We ran r2SCAN with HSE06 band edges on a phosphorus-on-silicon substitution in La2Si2O7 [P1, no. 1] (1a (0.46, 0.87, 0.05), allowed μ_i giving the lowest defect ΔH_f) and found that its defect formation energy at the valence band maximum (q = +1) is -3.20 eV and its defect formation energy at the valence band maximum (q = -1) is 6.46 eV.

When a vacant oxygen site in Zn2Sr2O2SeS [P3m1, no. 156] (1c site (2/3, 1/3, 0.94), most favorable growth conditions for the defect) is calculated with r2SCAN with HSE06 band edges (remark: further charges may be stable), the defect formation energy at the valence band maximum (q = +2) is -1.09 eV, the defect formation energy at the valence band maximum (q = +1) is 0.05 eV and the defect formation energy at the valence band maximum (q = 0) is 1.61 eV.

When Zn on Mg's site in Mg3ZnSe4 [P-43m] (in the growth that favours it most) is calculated with r2SCAN+rVV10 with HSE06 band edges, the defect formation energy at the valence band maximum (q = +2) is 0.70 eV and the defect formation energy at the valence band maximum (q = 0) is 0.02 eV.

When a vacant molybdenum site in MoW2Se6 [P-6m2, no. 187] (in the growth environment that most promotes this defect) is calculated with r2SCAN+rVV10 with HSE06 band edges, the defect formation energy at the valence band maximum (q = +2) is 4.07 eV, the defect formation energy at the valence band maximum (q = +1) is 3.59 eV, the defect formation energy at the valence band maximum (q = 0) is 3.67 eV, the defect formation energy at the valence band maximum (q = -1) is 4.06 eV, the defect formation energy at the valence band maximum (q = -2) is 4.94 eV and the defect formation energy at the valence band maximum (q = -3) is 5.95 eV.